With r2SCAN+rVV10, we obtain for RbKTe2 (P-62m) an energy of formation of -1.0 eV/atom. Calculations on monoclinic AsSCl (P2_1/c) with r2SCAN+rVV10 yield an energy of formation of -0.5 eV/atom. With r2SCAN+U, we obtain for orthorhombic UNp2F11 (Ibam) an energy of formation of -4.0 eV/atom. Calculations on trigonal V4Au2CN (P-3m1) with r²SCAN yield an energy of formation of -0.6 eV/atom. With r²SCAN, we obtain for cubic HfPd7 (Fm-3m) an energy of formation of -0.4 eV/atom. Calculations on orthorhombic Ti3Ir4Zn (Pmma) with r²SCAN yield an energy of formation of -0.8 eV/atom. Calculations on VN3S2Cl2 (P-1) with r2SCAN+rVV10 yield an energy of formation of -0.4 eV/atom. With r²SCAN, we obtain for hexagonal Ba4Zn3Ga5 (P-6m2) an energy of formation of -0.4 eV/atom. With r2SCAN+rVV10, we obtain for monoclinic RbBePuSe3 (P2_1/m) an energy of formation of -1.5 eV/atom. With r2SCAN+rVV10, we obtain for triclinic CdC12N2H10Br2 (P-1) an energy of formation of -0.1 eV/atom. With r²SCAN, we obtain for YHfCu10 (Pmmm) an energy of formation of -0.1 eV/atom. With r²SCAN, we obtain for trigonal SrMg2(PO4)2 (P-3) an energy of formation of -2.9 eV/atom.